Calculations on BaCS₃ in R3m with hybrid DFT (HSE06) yield a theoretical band gap of 1.78 eV.
Calculations on Ca₂MgN₂ in Pbcn with GW (G0W0@r2SCAN) yield a theoretical band gap of 2.74 eV.
With hybrid DFT (HSE06), we obtain for TlC₂N₃ in Cmcm a theoretical band gap of 3.40 eV.
Calculations on CaMg₂Bi₂ in P6₃/mmc with hybrid DFT (HSE06) yield a theoretical band gap of 0.78 eV.